Calculated properties

Q: What does HSE give for an As substitutional on S (AsS) (next to 3 Cd and 1 Zn) in monoclinic ZnCd7S2Se6 (Pm) (substitution level 1/4) (remark: doubtful)?
A: The calculated widest gap near the Fermi level is 0.635 eV.